Q: What does PBE give for the (010) surface of VMo4 [Fmmm] (6.7 Å film)?
A: The DOS near E_F (about ±0.2 eV) is 1.174 states/eV per atom.